When Sm2SCl4 [C2/c, No. 15] is calculated with r²SCAN, the density is 4.61 g/cm³ and the energy above competing phases is 4 meV/atom.
When U2BC [P21/m] is calculated with r²SCAN, the density is 14.47 g/cm³, the energy above competing phases is 190 meV/atom, the cohesive energy is 6.38 eV/atom and the states at Fermi level is 0.96 per eV per atom.
When GaSCl [Pmn21, No. 31] is calculated with GGA-PBE, the density is 2.53 g/cm³ and the cohesive energy is 3.28 eV/atom.
When LaNaTe2 [R-3m, No. 166] is calculated with GGA-PBE, the density is 4.92 g/cm³ and the cohesive energy is 3.95 eV/atom.